Formula; Symmetry; Case; Functional; Remark; Result
β-Si3N4; P63/m; Si on N's site next to a vacancy of N, on the N site with 3 Si neighbours at a mean 1.73 Å and the N site with 3 Si neighbours at a mean 1.74 Å, net spin 1 μB at charge +1 and 0 μB at charge 0, in a metastable form at charge 0; DFT-r2SCAN; such values missed their lab check; emission FWHM at 0 K for electron capture in charge state +1 0.58 eV
free pair of neutral palladium and lutetium atoms; -; collision treated classically, repulsive wall only, lowest state found, as a function of relative translational energy; scalar-relativistic r2SCAN; not checked against measurements; "momentum-transport cross section for collisions at 100 eV 4.77 Å²; momentum-transport cross section for collisions at 300 eV 3.20 Å²; momentum-transport cross section for collisions at 1000 eV 1.91 Å²; momentum-transport cross section for collisions at 3000 eV 1.08 Å²"
additional tin atom in the amorphous InGaZnO₄ matrix; -; q = +4 e, Fermi level in mid-gap, arithmetic mean over the global-minimum sites of the cells; DFT-r2SCAN; "not checked against measurements; a learned potential made the glass"; "formation energy in the Sn-rich limit (bulk Sn reference) -3.29 eV; dissolution energy with respect to a free Sn atom -6.41 eV"
2×1-reconstructed Si(001), otherwise H-terminated; -; reaction Cl* + H* → HCl(g) (recombinative desorption) with one atom from each of two neighbouring top atoms that aren't dimerised (SiH-Cl and SiH-H), 2.36 nm² surface cell; transition-state theory on ωB97M-V//r2SCAN+rVV10; "r2SCAN+rVV10 missed its lab check on barriers; a lower path may exist"; "log10 of k in 1/s for the activated step at a temperature of 400 °C -4.3; log10 of k in 1/s for the activated step at a temperature of 600 °C -0.4; log10 of k in 1/s for the activated step at a temperature of 800 °C 2.1; log10 of k in 1/s for the activated step at a temperature of 1000 °C 3.9"
clean (110) surface of tungsten; -; O atom (bonded to C, and to W of the surface) of intact adsorbed CO, 0.88 nm⁻² coverage; PBEsol ΔSCF on r2SCAN+rVV10 geometries; not checked against measurements; O 1s XPS chemical shift referenced to O bonded to C in the free CO molecule after addition of the adsorbate-free surface's work function -6.67 eV
atomic N on the Al-terminated θ-CuAl2(001) surface; -; the most weakly bound atom of an adsorbed layer of 5.5 N atoms/nm² (4 per cell), with the others left on the surface, most stable site; rev-vdW-DF2; -; "maximal host-lattice displacement u_max produced jointly by all N atoms in the cell 0.87 Å; host-lattice strain energy per cell due to all N atoms 1.25 eV"
[SeO₄]²⁻ dissolved in water; -; singlet tetrahedral complex; ωB97M-V/SMD//B3LYP-D4 with no outer waters; -; "Se charge in Knizia's intrinsic atomic orbital scheme 2.48 e; ⟨q_IAO(O_oxo)⟩ -1.12 e"
fluorinated α-phase Al₂O₃(0001) with 15.3 F per square nanometre; -; top Al atom (originally bonded to 3 O and 3 F) carrying 1 NMe2 (the surface has 1 F fewer), 1.37 nm² surface cell; r2SCAN+rVV10; -; "Bader atomic charge of Al 2.59 e; Σq_Bader over the ligands -0.77 e; outward shift of the Al atom 0.11 Å; shortest bond distance from the Al atom to the surface 1.77 Å; remaining surface coordination of the Al atom, ligands excluded 5"